Computed values

[HSE06] wurtzite AlN [P6₃mc], vacancy–yttrium defect pair (VAl–YAl), charge -1, spin 1, about Cs symmetry, nucleus: Al with 4 N at 1.86 to 1.90 Å, 1.86 Å from the atom with the most spin, mean of 2 alike (remark: the sign means little, as η is near 1): ²⁷Al nuclear quadrupole coupling constant (NQCC) = -3.23 MHz, quadrupolar asymmetry parameter ηQ = 0.92
[HSE06] alpha-Al2O3 [R-3c], C on Al's site next to Ge on Al's site, charge +1, spin 1/2, about C3 symmetry, nucleus: Al with 6 O at 1.82 to 2.16 Å, 2.99 Å from the atom with the most spin, mean of 3 alike: ²⁷Al nuclear quadrupole coupling constant (NQCC) = 5.03 MHz, quadrupolar asymmetry parameter ηQ = 0.50, Voronoi atomic spin population ρ = 0.003 electrons, s-orbital spin population in the atom's PAW sphere = 0.001 electrons, p-projected spin magnetization within the atom's PAW sphere = 0.001 electrons, Nd↑ − Nd↓ in the atom's PAW sphere = 0.001 electrons